First-principles data

With LDA, we obtain for cubic CrSn4 (No. 229) (remark: without LO-TO splitting) a highest zone-center phonon of 253 cm⁻¹.
Calculations on Sn2Pb2S3Se (Cm) with PET-OMat-S (machine-learned potential) (remark: doubtful: the cell and its end members may not have kept one structure) yield an energy of mixing from Pb4S3Se and Sn4S3Se in the C2/m structure of 2.875 meV/atom.